4H-carborundum, Si-Sc pair (Si_C–Sc_Si), 4H polytype, charge 0, spin 1/2, on the quasi-cubic site of C and the quasi-cubic site of Si, about C3v symmetry, nucleus: C with 3 Si at 1.82 to 1.86 Å and 1 Sc at 2.07 Å, 3.22 Å from the atom with the most spin, mean of 3 alike; HSE; ¹³C hyperfine A-tensor eigenvalue closest to zero 4.08 MHz; ¹³C hyperfine tensor eigenvalue with the second-largest absolute value 4.44 MHz; principal ¹³C hyperfine coupling constant of largest magnitude 13.7 MHz; core spin-polarisation contribution to the ¹³C Fermi contact term -2.85 MHz
C [Fd-3m], Be on C's site next to a vacancy of C, charge +1, spin 1/2, about Cs symmetry, nucleus: C with 4 C at 1.54 to 1.56 Å, 2.43 Å from the atom with the most spin, mean of 2 alike; HSE (remark: may not be the lowest state of this charge); ¹³C hyperfine A-tensor eigenvalue closest to zero 11.6 MHz; ¹³C hyperfine tensor eigenvalue with the second-largest absolute value 11.6 MHz; principal ¹³C hyperfine coupling constant of largest magnitude 20.1 MHz; core spin-polarisation contribution to the ¹³C Fermi contact term -2.63 MHz